{"compound": "RuRh3Al8", "space_group": "Immm", "method": "BEEF-vdW", "density of electronic states g(E) within roughly 0.4 eV on either side of the Fermi level [states/eV per atom]": 0.389}
{"compound": "BeZn5S3Se3", "space_group": "Cm", "system": "neutral sulfur-site vacancy (V_S) (site 2 of 3), 36 atoms/cell", "method": "HSE06", "calculated widest DOS gap near the Fermi level EF [eV]": 2.688, "calculated energy separation between the highest filled and lowest empty states [eV]": 2.688}
{"compound": "Sc2VC2", "space_group": "C2/c", "system": "(010) surface, 9.7 Å film", "method": "r2SCAN", "E_vac − EF [eV]": 2.98}
{"compound": "Ba2Ag2AsSb", "space_group": "P-6m2", "method": "HISS", "conduction-band effective mass [m₀]": 0.10}
{"compound": "Pt2CuIn", "space_group": "I4/mmm", "system": "neutral copper antisite on the platinum site (Cu_Pt), 32-atom cell, chemical potentials of the pure elements", "method": "SevenNet-l3i5 (machine-learned potential)", "defect formation enthalpy ΔHf [eV]": 0.81}
{"compound": "Co2Ni", "system": "(001)-oriented film, film thickness ~10 Å, {100}-oriented with respect to the parent cubic axes", "method": "r2SCAN", "remark": "doubtful", "degree of spin polarisation around EF [%]": -66.77}
{"compound": "Ca6O5F", "space_group": "C2/m", "system": "(010) facet, film 15.2 angstroms in thickness", "method": "HSE06", "E_vac − EF [eV]": 3.01}
{"compound": "HfNbInC", "space_group": "P-3m1", "system": "neutral Nb interstitial, 32-atom cell, from the pure elements", "method": "PBEsol", "defect formation enthalpy ΔHf [eV]": 5.40}
{"compound": "VMoAs4", "space_group": "Cm", "system": "Sn substituting for As (next to 3 As, 2 Mo and 1 V), 1 in 24", "method": "PBEsol", "density of electronic states g(E) within roughly 0.4 eV on either side of the Fermi level [states/eV per atom]": 0.446}
{"compound": "Ta2Mo2S3Se5", "space_group": "P3m1", "system": "neutral selenium-site vacancy (V_Se) (site 1 of 5), 48-atom cell, chemical potentials of the pure elements", "method": "r2SCAN+SOC", "remark": "doubtful: it includes the strain energy of another functional's geometry", "defect formation enthalpy ΔHf [eV]": 3.11}
{"compound": "FeB4", "space_group": "Pnnm", "system": "C substituting for B (6-fold site), 1 in 32", "method": "HSE06", "density of electronic states g(E) within roughly 0.4 eV on either side of the Fermi level [states/eV per atom]": 0.093}
{"compound": "Y5Te", "space_group": "P4/mmm", "method": "rev-vdW-DF2", "density of electronic states g(E) within roughly 0.2 eV on either side of the Fermi level [states/eV per atom]": 1.514}
{"compound": "Cd3Zn2SeTe4", "space_group": "R3m", "system": "neutral zinc-site vacancy (V_Zn) (site 1 of 2), 40-atom cell, chemical potentials of the pure elements", "method": "r2SCAN", "remark": "doubtful", "defect formation enthalpy ΔHf [eV]": 2.53}
{"compound": "InGa2P2Sb", "space_group": "Cm", "system": "neutral phosphorus-site vacancy (V_P) (next to 3 Ga and 1 In), 36-atom cell, chemical potentials of the pure elements", "method": "HSE06", "remark": "doubtful: it includes the strain energy of another functional's geometry", "defect formation enthalpy ΔHf [eV]": 3.24}
{"compound": "Rb2KTaNb2O9", "space_group": "P3m1", "method": "PBEsol", "E_form [eV per atom]": -2.60}
{"compound": "Hf2GeSiO8", "space_group": "Cmmm", "system": "neutral oxygen self-interstitial (O_i), 24 atoms/cell", "method": "r2SCAN", "maximum host-atom displacement Δr_max [Å]": 0.616}